Calculated properties

Ba$_{2}$Cu$_{3}$P [Pmm2, orthorhombic], fixed Ba$_{2}$Pd$_{3}$P cell | DFT (r2SCAN) | dimensionless electron–phonon coupling λ$_{el}$-ph: 0.393 | mean free path l$_{e}$ of conduction electrons at 300 K: 5.530 nm